At the r2SCAN with HSE06 band edges level, P_{i} in α-quartz silica (best-case growth conditions for incorporation, μ_P = 0 eV with the elemental standard state as zero) (remark: a lower state may be missing; not checked against measurements) shows a formation energy with Fermi level at valence band top (charge +1) of 1.31 eV, a formation energy with Fermi level at valence band top (charge 0) of 4.64 eV, a formation energy with Fermi level at valence band top (charge -1) of 9.91 eV, a formation energy with Fermi level at valence band top (charge -2) of 17.20 eV and a formation energy with Fermi level in mid gap of 4.64 eV. At the rev-vdW-DF2 level, the sublimation 1/2 Al2(C4H7O2)2(Et)4(s) → AlC8H17O2(g) (C4H7O2 has SMILES CC(=O)C(C)[O-]) (molecular solid, space group P-1, 2 f.u. per primitive cell, ordered approximation to the disordered crystal) (remark: this method missed its lab check on differences between like compounds; this functional's sublimation energies depend on the pseudopotentials) shows a static sublimation energy (no vibrations) of 144.1 kJ/mol and a sublimation enthalpy at 298 K (estimated as the static energy minus 2RT) of 139.2 kJ/mol. According to RPBE//r2SCAN+rVV10, the etch step *IrO + *O → IrO2(g) (the Ir is an adatom, and takes O from the terrace) on Ir(111) with 3.9 O/nm² on the terrace (1.02 nm² surface cell) (remark: not checked against measurements) has a reaction energy (to the adsorbed products, before desorption) of 0.25 eV. At the HSE06 level, He_{i} in monoclinic zirconia (space group P2_1/c) (in the energetically most favorable arrangement on its migration route) (remark: not checked against measurements) shows a lowest principal value of the elastic dipole (positive if it expands the crystal) (charge 0) of 1.5 eV, a middle principal value of the elastic dipole (positive if it expands the crystal) (charge 0) of 3.2 eV and a highest principal value of the elastic dipole (positive if it expands the crystal) (charge 0) of 4.6 eV. At the HSE06 level, Ti_{Si} in 4H-silicon carbide (space group P6_3mc) (k configuration on the Si sublattice, M(q = 0) = 0 μ_B, M(q = -1) = 1 μ_B) shows a mass-weighted displacement ΔQ between the charge states (0/-1) of 0.86 amu^½ Å and a largest displacement of an atom between the charge states (0/-1) of 0.09 Å. According to LAK on r2SCAN geometries, an O atom (bonded to 1 In and 3 Zn; 3.94 Å from the defect) at interstitial H (charge -1; as a hydroxyl; nearest metals Zn at 2.3 Å, Zn at 2.4 Å, Zn at 2.5 Å, In at 2.5 Å and Zn at 2.7 Å) in amorphous In-Ga-Zn oxide (In:Ga:Zn = 2:1:3) (remark: such values missed their lab check; a learned potential made the glass; it may ionize in a larger cell; metals trap two of the electrons, and in HSE06 such forms are almost never as stable as charge +1; includes a lasting rearrangement of the glass) has a quadrupole coupling C_Q of ¹⁷O of 2.43 MHz. At the LDA level, indium-doped HfO2, antipolar orthorhombic phase (Pbca), 6.25% of cation sites doped, 1.56% of oxygen sites vacant as compensation (zero stress, one Hf30In2O63 special quasirandom structure (SQS)) (remark: not checked against measurements) shows a shortest edge of the pseudocubic cell of 4.964 Å, a middle edge of the pseudocubic cell of 5.006 Å and a longest edge of the pseudocubic cell of 5.184 Å. According to r2SCAN + Landauer transport, Σ3 (112)[1-10] symmetric tilt grain boundary of CsCl-structured NiAl with substitutional Si on Ni sites (boundary loaded with 1.24 solute atoms per nm²) (remark: this method missed its lab check on pure metals' clean boundaries; may not be converged) has a specific resistance added to the clean boundary's of 0.074 fΩ m², a specific resistance of 0.365 fΩ m², a mean electron reflection probability of 27.6 % and a Landauer conductance per area of 0.7576 ×10¹⁵ S/m².